CdMgZn2O4 [Amm2] was studied in RPBE+D3, where its hole eff. mass (directional harmonic avg.) equals 0.574 m₀.
A (110)-oriented surface of intermetallic Au₂CuSn [#99] (t_film = 10.1 Å) was studied in r²SCAN, where its electronic density of states near the Fermi level (within about 0.2 eV) equals 0.353 states/eV per atom.
Within PBEsol, a (010)-oriented surface of bismuth antimonide Bi₃Sb [#8] (t_film = 4.5 Å) is found to have an electronic density of states near the Fermi level (within about 0.2 eV) of 0.335 states/eV per atom.
Within MACE-MPA-0 (machine-learned potential), As replacing P (As_{P}) in MgCdPI [#156] (1 in every 9, with -1% equibiaxial strain parallel to (0001) in the ordered crystal's frame) is found to have an energy of substitution of 0.06 eV.
Within GFN1-xTB (tight binding), the indium gallium aluminum phosphide In₂Ga₃AlP₆ [#6] is found to have a mean atomic volume of 23.2 Å³/atom.
Within PBE, a (001)-oriented surface of hafnium cobalt germanide Hf₃Co₂Ge₃ [#63] (t_film = 19.7 Å) is found to have an electronic density of states near the Fermi level (within about 0.2 eV) of 0.712 states/eV per atom.
A (001)-oriented surface of CdSe₂O₅ [#15] (t_film = 5.2 Å) was studied in PBEsol, where its E_vac − E_VBM equals 6.66 eV.
Within PBEsol, a neutral vacancy on the Mg sublattice (V_{Mg}) in wurtzite MgO (supercell of 36 atoms, under magnesium-rich conditions) is found to have an E_f of 8.92 eV.
Within HSE06, a (100)-oriented surface of PbSbO₂Br [#107] (t_film = 5.9 Å) is found to have an E_vac − E_VBM of 5.87 eV.
Within PBE, a (010)-oriented surface of indium gallium arsenide In₅GaAs₆ [#8] (t_film = 6.5 Å) is found to have a mean nearest-neighbour (NN) spacing of 2.607 Å, a film thickness t from the outermost nuclear positions of 4.920 Å and a closest atom–atom distance of 2.529 Å.
A (100)-oriented surface of titanium nickel silicide TiNiSi₂ [#31] (t_film = 5.7 Å) was studied in LDA, where its electronic density of states near the Fermi level (within about 0.2 eV) equals 0.712 states/eV per atom.
Mg₂TiGeO₆ [#146] was studied in rigid-ion Morse (force field), where its arithmetic mean of the Voigt and Reuss shear moduli equals 89.41 GPa, its polycrystalline Young's modulus (Hill) equals 230.6 GPa and its maximum zone-centre vibrational frequency of the computational cell equals 818.1 cm-1.